Calculated properties

[r2SCAN+rVV10] LiAlTe2 (I-42d, No. 122), (1 1 0) surface, against: water: semilocal ionisation energy = 5.86 eV, semilocal electron affinity = 3.33 eV
[r2SCAN+U] HgMn6O13 (R-3): energy of formation = -1.7 eV per atom
[DFT (r2SCAN)] Y2WC2 (C2/c, No. 15), (1 3 1) surface: surface energy = 1.3 J/m²
[DFT (r2SCAN)] AlSiO3 (P-31m, No. 162): shear modulus = 97 GPa, Young's modulus = 244 GPa
[DFT (r2SCAN)] Ba2Cu2ThS5 (C2/m, No. 12), (1 0 0) surface: surface energy = 0.5 J/m²
[r2SCAN+U] FeSn(BO3)2 (R-3, No. 148): density = 4.92 g/cm³, energy above competing phases = -24 meV/atom
[DFT (r2SCAN)] LaCuMgS3 (Cmcm, No. 63): computed band gap = 1.5 eV
[DFT (r2SCAN)] AcNb4C4 (I4/m): volume = 15 Å³ per atom
[DFT (r2SCAN)] Be2SnSiP4 (I-4, No. 82), (0 0 1) surface: surface energy = 1.2 J/m²
[hybrid DFT (HSE06)] Mo20FeSi42 (Immm): computed band gap = 0.0 eV
[DFT (r2SCAN)] CsAcTh2Te4 (R-3m, No. 166): shear modulus = 15 GPa, Young's modulus = 40 GPa
[DFT (r2SCAN)] Y2Co2O7 (Fd-3m, No. 227): shear modulus = 96 GPa, Young's modulus = 250 GPa
[r2SCAN+rVV10] TlNd4Te3 (I4/mmm): bulk modulus = 61 GPa
[hybrid DFT (HSE06)] RbYP4O12 (P21/c): computed band gap = 7.6 eV
[DFT (r2SCAN)] MgIr2O4 (Fd-3m, No. 227): bulk modulus = 184 GPa
[hybrid DFT (HSE06)] Mg2Cd5Be3S10 (I-4, No. 82): volume = 21 Å³ per atom